Calculated properties

- rhombohedral yttrium oxyfluoride, Cd substitutional on Y: r2SCAN shortest Cd–O bond length, q = +1 2.14 Å, off-center distance of the Cd dopant, charge state +1 0.44 Å, shortest Cd–O bond length, q = 0 2.27 Å, off-center distance of the Cd dopant, charge state 0 0.03 Å, shortest Cd–O bond length, q = -3 2.49 Å, off-center distance of the Cd dopant, charge state -3 0.50 Å
- rhombohedral PZT 50/50 (Pb2ZrTiO6) [R3m], Cd substitutional on Zr: r2SCAN (remark: this charge state isn't settled) shortest Cd–O bond length, q = +2 2.11 Å, off-center distance of the Cd dopant, charge state +2 0.19 Å, shortest Cd–O bond length, q = -2 2.15 Å, off-center distance of the Cd dopant, charge state -2 0.11 Å